HSE06 gives EuClF (space group P4/nmm) a theoretical band gap of 3.1 eV.